With DD-RSH-CAM, we obtain for interstitial Au in zinc-blende BP (F-43m) (remark: a lower state may be missing; spin-orbit coupling matters here, and is left out; less sure for a partly filled d or f shell; a charge may not be stable; this method missed its lab check) a donor level (0/+) above Ev of 1.42 eV and a donor level (0/+) below Ec of 0.53 eV.

Calculations on rhenium substituting for aluminum in Al3 N4 Y1 (Cm, monoclinic) (alloy with ordered site occupancy, 2a crystallographic site with 4 adjacent nitrogen atoms, 1.96 Å away on average) with DD-RSH-CAM (remark: spin-orbit coupling matters here, and is left out; less sure for a partly filled d or f shell) yield a transition level (3+/4+) above Ev of 1.05 eV, a transition level (3+/4+) below Ec of 3.21 eV, a triple donor level (2+/3+) above Ev of 1.48 eV, a triple donor level (2+/3+) below Ec of 2.78 eV, a transition level (0/2+) above Ev of 2.78 eV and a transition level (0/2+) below Ec of 1.48 eV.

With DD-r²SCAN, we obtain for Mn on C's site in C (Fd-3m) (net spin 1 μB at charge 0 and 0 μB at charge -1) an acceptor level (−/0) above Ev of 3.22 eV and an acceptor level (−/0) below Ec of 2.36 eV.

Calculations on a palladium interstitial defect in C-type scandium oxide with DD-RSH-CAM (remark: a lower state may be missing; less sure for a partly filled d or f shell; a charge may not be stable; the host's gap may be too wide; this method missed its lab check) yield a transition level (3+/4+) above Ev of 1.73 eV, a transition level (3+/4+) below Ec of 5.55 eV, a triple donor level (2+/3+) above Ev of 1.81 eV and a triple donor level (2+/3+) below Ec of 5.47 eV.

With hybrid DFT (HSE06), we obtain for the V_Zr center (V = vanadium) in free-standing monolayer ZrSe2 (1T polytype) (remark: depends on the cell's size; the carrier is lower when delocalised; such values missed their lab check) a transition level (0/2+) above Ev of -0.25 eV, a transition level (0/2+) below Ec of 1.46 eV and an ε(+2/0) vs. vacuum of -6.43 eV.

With r²SCAN+rVV10 on r²SCAN geometries, we obtain for an Co atom inserted into amorphous Nb2O5 (mean of per-cell minimum-energy sites) (remark: not checked against measurements; a learned potential made the glass) a triple donor level (2+/3+) above Ev of 1.27 eV.

Calculations on a hydrogen–tungsten defect pair (H_i–W_Hf) in ordered Hf0.5Zr0.5O2 (Pc, monoclinic) (N↑ − N↓ equivalent to 1 μB at q = +2 and 2 μB at q = +1, higher-lying local minimum at q = +1) with DFT (r2SCAN) (remark: the pair isn't bound at some charges; this method missed its lab check) yield a double donor level (+/2+) above Ev of 2.62 eV and a double donor level (+/2+) below Ec of 1.85 eV.

Calculations on an Ga atom inserted into amorphous Al3O3N (mean of per-cell minimum-energy sites) with DFT (r2SCAN) (remark: not checked against measurements; a learned potential made the glass) yield a transition level (+/3+) above Ev of 1.46 eV.

With HSEsol, we obtain for a magnesium–aluminum defect pair (Mg_Ga–Al_Ga) in monoclinic gallium oxide (charge-state-specific ground-state geometry) (remark: not checked against measurements) an acceptor level (−/0) above Ev of 0.75 eV, a dε(0/-1)/dP, referenced to the VBM of -5 meV/GPa and a d[EC − ε(0/-1)]/dP of 49 meV/GPa.

With DFT (r2SCAN), we obtain for carbon substituting for silicon in β-silicon nitride (M_tot = 0 μ_B at q = 0, M_tot = 1 μ_B at q = -1) (remark: one charge is never the lowest (negative U); this method missed its lab check) an acceptor level (−/0) above Ev of 3.54 eV and an acceptor level (−/0) below Ec of 1.45 eV.

With HSE06 on r²SCAN geometries, we obtain for an Co atom inserted into amorphous Al2SiO5 (mean of per-cell minimum-energy sites) (remark: not checked against measurements; a learned potential made the glass) a double donor level (+/2+) above Ev of 3.39 eV and a transition level (−/+) above Ev of 4.32 eV.

With DFT (r2SCAN), we obtain for Re on Ga's site in zinc-blende GaP (F-43m) (in its lowest form at each charge) (remark: not checked against measurements) an acceptor level (−/0) above Ev of 1.59 eV, a dε(0/-1)/dP, referenced to the VBM of -2 meV/GPa and a d[EC − ε(0/-1)]/dP of -18 meV/GPa.

With DD-r²SCAN, we obtain for a gallium–copper defect pair (Ga_As–Cu_Ga) in zinc blende gallium arsenide (charge-state-specific ground-state geometry) (remark: the spin is unsure) an acceptor level (−/0) above Ev of 0.39 eV, a dε(0/-1)/dP, referenced to the VBM of -12 meV/GPa and a d[EC − ε(0/-1)]/dP of 126 meV/GPa.

Calculations on tungsten substituting for titanium in rhombohedral barium titanate with DD-RSH-CAM (remark: spin-orbit coupling matters here, and is left out; less sure for a partly filled d or f shell) yield a double donor level (+/2+) above Ev of 3.75 eV and a double donor level (+/2+) below Ec of 1.44 eV.

Calculations on a silicon interstitial defect in ordered In0.25Al0.75As (P-43m, cubic) (chemically ordered alloy) with DD-RSH-CAM (remark: a charge may not be stable; a lower state may be missing; this method missed its lab check) yield a transition level (2−/0) above Ev of 1.98 eV and a transition level (2−/0) below Ec of 0.27 eV.

Calculations on selenium substituting for oxygen in B4 zinc oxide (M_tot = 1 μ_B at q = +1, M_tot = 0 μ_B at q = 0) with DD-r²SCAN yield a donor level (0/+) above Ev of 0.69 eV and a donor level (0/+) below Ec of 2.66 eV.

Calculations on a palladium interstitial defect in ordered PbZr0.5Ti0.5O3 (R3m, rhombohedral) with G0W0@r²SCAN + r²SCAN relaxation energies (remark: a lower state may be missing; less sure for a partly filled d or f shell; a charge may not be stable; the host's gap is unsure; not converged with the cell's size; not checked against measurements) yield a double donor level (+/2+) above Ev of 2.25 eV and a donor level (0/+) above Ev of 2.45 eV.

With DD-RSH-CAM, we obtain for palladium substituting for aluminum in ordered In0.75Al0.25As (P-43m, cubic) (chemically ordered alloy) (remark: spin-orbit coupling matters here, and is left out; less sure for a partly filled d or f shell) a donor level (0/+) above Ev of 0.24 eV, a donor level (0/+) below Ec of 0.91 eV, an acceptor level (−/0) above Ev of 0.60 eV and an acceptor level (−/0) below Ec of 0.56 eV.

Calculations on an argon interstitial defect in ordered Sc0.125Al0.875N (Cm, monoclinic) (chemically ordered alloy) with hybrid DFT (HSE06) (remark: the carriers may be the host's own; a lower state may be missing; the guest may have taken a host atom's site; the host's gap may be too narrow; this method missed its lab check) yield a triple donor level (2+/3+) above Ev of 1.25 eV and a triple donor level (2+/3+) below Ec of 4.10 eV.

Calculations on a phosphorus–arsenic defect pair (P_N–As_N) in wurtzite gallium nitride (P6_3mc, hexagonal) (charge-state-specific ground-state geometry) with DFT (r2SCAN) (remark: not checked against measurements) yield a double donor level (+/2+) above Ev of 0.38 eV, a dε(+2/+1)/dP, referenced to the VBM of 6 meV/GPa and a d[EC − ε(+2/+1)]/dP of 30 meV/GPa.

Calculations on a hafnium–carbon defect pair (Hf_Al–C_O) in α-alumina (charge-state-specific ground-state geometry) with hybrid DFT (HSE06) (remark: not checked against measurements) yield an acceptor level (−/0) above Ev of 4.59 eV, a dε(0/-1)/dP, referenced to the VBM of 13 meV/GPa and a d[EC − ε(0/-1)]/dP of 39 meV/GPa.

With HISS, we obtain for Si on Hf's site next to W on Hf's site in monoclinic HfO2 (P21/c) (net spin 2 μB at charge 0 and 1 μB at charge -1, in a metastable form at charge -1) (remark: this method missed its lab check) an acceptor level (−/0) above Ev of 5.82 eV and an acceptor level (−/0) below Ec of 0.76 eV.

Calculations on vanadium (V, which isn't a vacancy) on Sr's site in cubic SrTiO3 (Pm-3m) with r²SCAN with HSE06 band edges (remark: less sure for a partly filled d or f shell; a charge may not be stable; the host's gap is unsure; this method missed its lab check) yield a triple donor level (2+/3+) above Ev of 1.76 eV, a triple donor level (2+/3+) below Ec of 1.57 eV, a double donor level (+/2+) above Ev of 1.95 eV and a double donor level (+/2+) below Ec of 1.38 eV.

Calculations on a gallium–gallium defect pair (Ga_Sb–Ga_Sb) in zinc blende gallium antimonide (F-43m, cubic) (charge-state-specific ground-state geometry) with DD-r²SCAN (remark: the pair may not be bound; not checked against measurements) yield a triple acceptor level (3−/2−) above Ev of 0.57 eV, a dε(-2/-3)/dP, referenced to the VBM of 14 meV/GPa and a d[EC − ε(-2/-3)]/dP of 131 meV/GPa.